Computed values

1. CrI2 (space group Pmmn, #59): DFT (PBE) formation energy -0.3 eV atom⁻¹ [experiment: CrI2 (phase not stated): formation enthalpy = -156.9 kJ/mol (298 K)]
2. Cs2ScGaBr6 (space group Fm-3m, #225): r2SCAN+rVV10 formation energy -1.8 eV atom⁻¹
3. Mg2P2Se6 (space group R-3, #148): HSE06+D3 formation energy -0.7 eV atom⁻¹
4. Fe2O3 (space group C2, #5): r2SCAN+U formation energy -1.6 eV atom⁻¹ [experiment: Fe2O3 (R-3c): formation enthalpy = -824.2 kJ/mol]
5. Ru2FeGa (space group Fm-3m, #225): DFT (r2SCAN) formation energy -0.2 eV atom⁻¹
6. NbMoCl6 (space group C2): r2SCAN+U+rVV10 formation energy -1.4 eV atom⁻¹
7. LiAgF3 (space group Cc, #9): r2SCAN+rVV10 formation energy -2.0 eV atom⁻¹
8. Ag4Zr3O8 (space group R-3m): DFT (PBE) formation energy -2.0 eV atom⁻¹